## cristobalite-like GeSe2 in I-42d, interstitial tantalum (Ta_{i})
r²SCAN+rVV10 results
net atomic charge of Ta from Bader analysis, defect charge state +3: 1.66 e
net atomic charge of Ta from Bader analysis, defect charge state +2: 1.65 e
net atomic charge of Ta from Bader analysis, defect charge state 0: 1.61 e
net atomic charge of Ta from Bader analysis, defect charge state -2: 1.52 e
net atomic charge of Ta from Bader analysis, defect charge state -3: 1.59 e